DFT results

hexagonal KSbZn(11-20) slab (P-6m2), thickness t = 6.7 Å by LDA -> ionisation energy 3.88 eV
hexagonal InN3Sc4 (P63/mmc) by HSE06 -> N(E) within ~0.4 eV of E_F 0.209 states/eV per atom
rhombohedral ordered ScTe0.5Se0.5 (R3m), substitutional sulfur on the tellurium site, site fraction 1/7 by PBEsol -> N(E) within ~0.4 eV of E_F 0.459 states/eV per atom
hexagonal AlAs2Zr6 (P-62m) by r2SCAN -> formation energy per atom -0.84 eV atom⁻¹
γ-Ge4O9Pb, neutral interstitial hydrogen atom, supercell size: 28 atoms, reference: pure elements by HSE06 (remark: doubtful: it includes the strain energy of another functional's geometry) -> formation enthalpy 2.04 eV
orthorhombic CdMg2Te4Zn (Pmm2) by PET-OMat-S (machine-learned potential) -> alloy formation enthalpy from the Pmm2 parent compounds CdZn3Te4 and CdMg3Te4 6.080 meV/atom
hexagonal Cu2Nb(11-20) slab (P6/mmm), thickness t = 6.4 Å by r²SCAN+SOC -> N(E) within ~0.2 eV of E_F 0.803 states/eV per atom
orthorhombic N2Ru (Pnnm), substitutional vanadium on the ruthenium site, site fraction 1/8 by MS-PBEl (remark: doubtful: it includes the strain energy of another functional's geometry) -> ΔE_sub -1.72 eV
orthorhombic Al3Y3Zn2 (Cmcm), neutral interstitial yttrium, supercell size: 48 atoms, reference: pure elements by MACE-MPA-0 (machine-learned potential) -> formation enthalpy 1.64 eV
CoNiSi2 (Pmc21), (010) surface, 17.3 Å film by r2SCAN -> nearest-neighbor distance averaged over all atoms 2.243 Å, height difference between the highest and lowest nuclei in the film 16.34 Å, shortest interatomic contact 2.192 Å
orthorhombic Al3CoNi3(010) slab (Imm2), thickness t = 8.8 Å by PBEsol -> N(E) within ~0.2 eV of E_F 0.837 states/eV per atom, degree of spin polarisation around E_F -31.03 %, maximum site-projected spin moment 1.557 μ_B
W2As3 (C2/m), Ir substituting for W (8-fold site), 1 in 12 by PET-MAD-S 1.6 (machine-learned potential) -> ΔE_sub 0.17 eV